Simulation summary

When La3NiZn3 in Imm2 is calculated with r2SCAN meta-GGA, the states at the Fermi level is 0.83 per eV per atom. When ordered Y2Sn0.5Ge0.5N in P-6m2, #187 is calculated with r2SCAN meta-GGA, the states at the Fermi level is 0.27 per eV per atom. We ran r2SCAN meta-GGA on Fe6CoGe in R-3m, #166 and found that its states at the Fermi level is 0.54 per eV per atom. When TaRh9Sn2 in P4/mmm is calculated with r2SCAN meta-GGA, the states at the Fermi level is 0.66 per eV per atom.